luzonite Ga0.75Al0.25As, point defect Er_Ga, ordered alloy by DD-RSH-CAM => nearest-neighbor Er-As distance (charge state 0) 2.72 Å, Er off-site displacement, q = 0 0.05 Å